monoclinic Ba₂Hf₃Nb₄O₁₈ (P2₁/c), O-site F; the study of a defect in HSE06 (on r²SCAN's structures); EC − ED of the dopant (HSE06) 0.82 eV; HSE06 energy separation between the deepest defect level and the nearest band edge 0.82 eV
monoclinic In₂HfS₃ (P2₁/m), neutral In vacancy; r²SCAN+rVV10; change in net magnetic moment per vacancy 0.00 μ_B
tetragonal LiSmS₂ (I4₁/amd), (100)-oriented surface; DFT-r2SCAN; surface energy per unit area 0.50 J/m^2
BaAu2As4 (Fddd); DFT-r2SCAN; theoretical band-gap energy 0.30 eV